NbAl3 (space group I4/mmm), D022 structure, under a constant hydrostatic pressure of 8 GPa, in tension along [001], other stresses relaxed, stress and strain counted from the hydrostatic state / DFT (r2SCAN) / effective elastic modulus of the slowest sound wave at tensile strain ε = 15%: 40.7 GPa / effective elastic modulus of the slowest sound wave at tensile strain ε = 17.5%: 31.9 GPa
cubic ZrC (space group Fm$\bar{3}$m), in shear on (110) along [1-10], other stresses relaxed / DFT (r2SCAN) / stiffness of the softest long-wavelength acoustic mode at a shear strain of 7%: 145.4 GPa / stiffness of the softest long-wavelength acoustic mode at a shear strain of 10.5%: 126.7 GPa